{"formula": "Fe10SnPb", "sg": "C2/m", "xc": "SOGGA", "remark": "doubtful: it includes the strain energy of another functional's geometry", "excess enthalpy over a mechanical mixture of Cmmm Fe₅Sn and Cmmm Fe₅Pb [meV atom⁻¹]": 3.024}